Computed values

Li2Ba4TiTcO6F6 in I4/mmm by r2SCAN+rVV10 → largest atomic moment 1.51 μB, magnetisation 0.00 T, lead of parallel spins over the best other order -57 meV per magnetic atom
Ca1 Co1 In1 Si1 V4 in Cmcm, no. 63 by DFT-r2SCAN → largest atomic moment 1.37 μB, magnetisation 0.03 T, size of the spin polarisation at Fermi level 6 %
B2 Ti3 Y2 in P2₁/c, no. 14 by DFT-r2SCAN → largest atomic moment 1.25 μB, magnetisation 0.10 T, size of the spin polarisation at Fermi level 2 %, lead of parallel spins over the best other order -63 meV per magnetic atom
LiCo3Fe7GeO16 in R3m by r2SCAN+U (remark: the magnetic order is undecided) → largest atomic moment 3.97 μB, magnetisation 1.25 T, lead of parallel spins over the best other order -57 meV per magnetic atom